Calculated properties

| compound | system | theory | remark | result |
|---|---|---|---|---|
| α-cristobalite SiO2(101) with 4.9 single silanols per nm² | N atom (in C4H12N2Si; bonded to 2 C and Si) of the adsorbed product of the step O-SiH(NMe2)2* + H → O-Si(NMe2)2* + H2 (earlier: SiH(NMe2)3 binds at O-H and loses NMe2 as HNMe2), coverage 0.61 per nm² | PBEsol ΔSCF on r2SCAN+rVV10 geometries | not checked against measurements; the product may have lower forms | E_B(N 1s) − E_B(N 1s, N bonded to 2 C and Si in gas-phase SiH(NMe2)3) 0.35 eV |
| β-Si₃N₄(0001) surface with 6.0 NH₂ and 6.0 NH groups per nm² | N atom (in C2H11AlHfN3; bonded to 2 H, Al and Hf) of the adsorbed product of the step Hf-N-H* + AlMe3 → Hf-N-AlMe2* + CH4 (earlier: HfCl4 binds at N-H and loses Cl as HCl, then NH3 replaces the grafted group's Cl with NH2, releasing HCl (three times)), at a coverage of 0.67/nm² | HSE06 ΔSCF on r2SCAN+rVV10 geometries | not checked against measurements; the product may have lower forms | N 1s binding energy shift relative to N bonded to 3 H in gas-phase NH₃ -3.64 eV |
| amorphous HfO₂ surface with OH at an areal density of 6.7 nm⁻² | N atom (bonded to 2 C and Hf, and to Hf of the surface) of intact adsorbed Hf(NMe2)4, at a coverage of 0.84/nm² | HSE06 ΔSCF on r2SCAN+rVV10 geometries | not checked against measurements; one small patch, and a learned potential made the glass; at best metastable, as a reacted form is lower; a bond of the surface opens | N 1s binding energy shift relative to N bonded to 2 C and one Hf in gas-phase TDMAH 0.01 eV |